Calculated properties

Pr3Si2S8Br (space group C2/c); r²SCAN shifted to the HSE06 gap (remark: 4f levels left out); threshold energy for direct absorption of 1 per micrometer 3.91 eV; theoretical offset of the absorption onset above the band gap 0.23 eV; threshold energy for direct absorption of 10 per micrometer 4.22 eV; optical absorption coefficient for vertical transitions at a wavelength of 589 nm 0.00 per μm; maximum theoretical PV efficiency for a 0.5-micrometer-thick absorber (direct absorption only) 0.1 %
Pm3AuO6 (space group P-1); r²SCAN shifted to the HSE06 gap (remark: 4f levels left out); threshold energy for direct absorption of 1 per micrometer 3.70 eV; theoretical offset of the absorption onset above the band gap 0.25 eV; threshold energy for direct absorption of 10 per micrometer 4.21 eV; optical absorption coefficient for vertical transitions at a wavelength of 589 nm 0.00 per μm; maximum theoretical PV efficiency for a 0.5-micrometer-thick absorber (direct absorption only) 0.7 %